Simulation summary

CoSi₂(110) slab with Co/Si termination and a SiH adsorbate layer, simulation cell of 1.21 nm² in the surface plane by optB88-vdW//rev-vdW-DF2 (remark: not checked against measurements) => E_f per adsorbate at 0.8 nm⁻² (average, referenced to SiH₄(g) and H₂(g)) -0.62 eV, E_f per adsorbate at 2.5 nm⁻² (average, referenced to SiH₄(g) and H₂(g)) -0.65 eV, E_f per adsorbate at 4.9 nm⁻² (average, referenced to SiH₄(g) and H₂(g)) -0.65 eV, E_f per adsorbate at 7.4 nm⁻² (average, referenced to SiH₄(g) and H₂(g)) -0.69 eV, E_f per adsorbate at 9.9 nm⁻² (average, referenced to SiH₄(g) and H₂(g)) -0.64 eV, E_f per adsorbate at 10.7 nm⁻² (average, referenced to SiH₄(g) and H₂(g)) -0.57 eV
surface-bound SiH on the Ni-terminated (100) plane of delta-phase Ni₂Si (unit-cell axes b < a < c), simulation cell of 1.05 nm² in the surface plane by rev-vdW-DF2 (remark: not checked against measurements; the surface itself rearranges) => E_f per adsorbate at 13.4 nm⁻² (average, referenced to SiH₄(g) and H₂(g)) -0.62 eV, E_f per adsorbate at 15.3 nm⁻² (average, referenced to SiH₄(g) and H₂(g)) -0.40 eV
overlayer of SiH on the Si-terminated hexagonal MoSi₂(10-11) surface, simulation cell of 1.07 nm² in the surface plane by optB88-vdW//rev-vdW-DF2 (remark: not checked against measurements) => E_f per adsorbate at 13.1 nm⁻² (average, referenced to SiH₄(g) and H₂(g)) -0.02 eV, E_f per adsorbate at 14.1 nm⁻² (average, referenced to SiH₄(g) and H₂(g)) 0.07 eV
an adlayer of NH on Ni(111), 0.85 nm² cell by r2SCAN+rVV10//rev-vdW-DF2 (remark: not checked against measurements) => E_f per adsorbate at 1.2 nm⁻² (average, referenced to NH₃(g) and H₂(g)) -0.22 eV, E_f per adsorbate at 4.7 nm⁻² (average, referenced to NH₃(g) and H₂(g)) -0.28 eV, E_f per adsorbate at 9.4 nm⁻² (average, referenced to NH₃(g) and H₂(g)) 0.04 eV